DFT results

Mg3PdAl3Sn2 in P-62m, no. 189 by r2SCAN -> unscreened Drude plasma energy 4.64 eV, lowest principal unscreened plasma frequency 3.81 eV, lowest volume plasmon energy Ep 14.46 eV, plasmonic quality factor −ε1/ε2 at 633 nm 0.07, opaque-surface solar absorptance α_sol 36 %, visible light transmittance of a 10 nm film 11 %
Mo4P3 in Pnma, no. 62 by r2SCAN -> unscreened Drude plasma energy 2.61 eV, lowest principal unscreened plasma frequency 1.22 eV, lowest volume plasmon energy Ep 22.97 eV, opaque-surface solar absorptance α_sol 42 %, visible light transmittance of a 10 nm film 19 %, spectral extent of optical hyperbolicity 0.00 eV
DyPdZn in P-62m, no. 189 by r2SCAN -> unscreened Drude plasma energy 3.87 eV, lowest principal unscreened plasma frequency 3.30 eV, lowest volume plasmon energy Ep 12.82 eV, plasmonic quality factor −ε1/ε2 at 633 nm 0.57, opaque-surface solar absorptance α_sol 36 %, visible light transmittance of a 10 nm film 36 %
ScCo3B2 in P6/mmm, no. 191 by r2SCAN -> unscreened Drude plasma energy 3.04 eV, lowest volume plasmon energy Ep 16.05 eV, plasmonic quality factor −ε1/ε2 at 633 nm 0.11, opaque-surface solar absorptance α_sol 44 %, visible light transmittance of a 10 nm film 27 %, average imaginary part of the interband relative permittivity (800–2500 nm) 36